First-principles data

DFT-PBEsol run on Al12Mo2NbTi in I4/mmm, neutral molybdenum monovacancy (V(Mo)), 32-atom simulation cell finished: density of states N(E) averaged over approximately E_F ± 0.4 eV = 0.299 states/eV per atom
DFT-PBEsol run on HfTa2C2 in Immm, neutral C interstitial, 35-atom cell finished: density of states N(E) averaged over approximately E_F ± 0.4 eV = 0.325 states/eV per atom
DFT-PBEsol run on SnTiZr2 in P4/mmm finished: density of states N(E) averaged over approximately E_F ± 0.4 eV = 1.219 states/eV per atom
HISS run on ZnNb3 in Pm-3n, neutral antisite zinc on the niobium sublattice (Zn(Nb)), 32-atom simulation cell finished: density of states N(E) averaged over approximately E_F ± 0.4 eV = 0.830 states/eV per atom
DFT (r2SCAN) run on Co9Fe2InN3 in P-3m1 finished: density of states N(E) averaged over approximately E_F ± 0.4 eV = 0.550 states/eV per atom, spin polarisation near the Fermi level = -71.12 %, largest local magnetic moment (spin contribution) = 3.289 Bohr magnetons, alloy formation enthalpy from the Pm-3m parent compounds FeCo3N and InCo3N = 2.869 meV atom⁻¹
DFT-PBEsol run on Ga2Nb2Ti in P4/mbm finished: density of states N(E) averaged over approximately E_F ± 0.4 eV = 0.753 states/eV per atom
DFT-PBEsol run on Ti2Te3 in R-3, arsenic at the tellurium position (As(Te)), 1/18 substitution finished: density of states N(E) averaged over approximately E_F ± 0.4 eV = 0.692 states/eV per atom
revTPSS run on Pa3P4 in I-43d, neutral protactinium monovacancy (V(Pa)), 28-atom simulation cell finished: density of states N(E) averaged over approximately E_F ± 0.4 eV = 1.119 states/eV per atom
DFT (r2SCAN) run on Zr3Fe in P4/mmm finished: density of states N(E) averaged over approximately E_F ± 0.4 eV = 1.121 states/eV per atom, spin polarisation near the Fermi level = -14.87 %, largest local magnetic moment (spin contribution) = 1.734 Bohr magnetons
LAK run on AlB2-type scandium diboride in P6/mmm finished: density of states N(E) averaged over approximately E_F ± 0.4 eV = 0.254 states/eV per atom
DFT-PBEsol run on AuPd5As in P4/mmm, indium at the palladium position (In(Pd)) (11-fold site), 1/20 substitution finished: density of states N(E) averaged over approximately E_F ± 0.4 eV = 0.483 states/eV per atom
SOGGA11 run on Sn4S3Se3Te2 in Pm, neutral tin monovacancy (V(Sn)) (next to 2 S and 4 Se), 24-atom simulation cell finished: density of states N(E) averaged over approximately E_F ± 0.4 eV = 0.177 states/eV per atom
SOGGA run on ZnAg14Au in Amm2 finished: density of states N(E) averaged over approximately E_F ± 0.4 eV = 0.259 states/eV per atom
hybrid DFT (HSE06) run on NiPtFe2 in I4/mmm, neutral iron monovacancy (V(Fe)), 32-atom simulation cell finished: density of states N(E) averaged over approximately E_F ± 0.4 eV = 0.335 states/eV per atom, spin polarisation near the Fermi level = -46.88 %, largest local magnetic moment (spin contribution) = 3.513 Bohr magnetons
HSE12s run on NiPd3Se6 in R3 (remark: doubtful) finished: density of states N(E) averaged over approximately E_F ± 0.4 eV = 0.350 states/eV per atom
HISS run on Al5Ti in Cmmm, neutral titanium monovacancy (V(Ti)), 36-atom simulation cell finished: density of states N(E) averaged over approximately E_F ± 0.4 eV = 0.395 states/eV per atom